Simulation summary

1. HfZrTiS3Se3 (R3, no. 146): PET-OMat-S+D3(BJ) (machine-learned potential) ΔHf -1.42 eV per atom
2. Ta3MoS7Se (R3m, no. 160), neutral missing S atom (VS) (site 4 of 7), 36-atom cell, from the pure elements: r2SCAN+D3(BJ) formation energy 2.97 eV
3. Ba2PdSn3 (Fmmm, no. 69), neutral missing Pd atom (VPd), 24-atom cell: DFT (PBEsol) density of electronic states g(E) within roughly 0.4 eV on either side of the Fermi level 0.585 states/eV per atom
4. YAgAl (P-6m2, no. 187), neutral missing Y atom (VY) (site 1 of 2), 36-atom cell: AM05 (remark: doubtful: a label or description may not fit the structure that was computed) density of electronic states g(E) within roughly 0.4 eV on either side of the Fermi level 0.641 states/eV per atom
5. MgCdI4 (P2/m), sheet, 1 layer: HSE06+D3 mean nearest-neighbor separation 2.942 Å, distance between the outermost atomic planes 3.402 Å, lattice parameter a 4.214 Å, unit-cell edge length b 7.314 Å
6. HfPd2P2 (P-3m1, no. 164), neutral Hf-on-P antisite defect (HfP), 30-atom cell: WC density of electronic states g(E) within roughly 0.4 eV on either side of the Fermi level 0.471 states/eV per atom
7. Cd2Zn3Te5 (R3m), As substituting for Te (site 4 of 5), 1 in 20: r2SCAN meta-GGA substitutional energy 1.42 eV
8. MgMn2Zn3Se6 (P-62m, no. 189): SevenNet-0 (machine-learned potential) volume 23.3 Å^3/atom